{"formula": "Sn2S3Se", "sg": "P3m1, no. 156", "case": "at a pressure of 1 GPa", "xc": "PBE+D3(BJ)", "remark": "without LO-TO splitting", "highest optical phonon frequency at Γ [1/cm]": 339}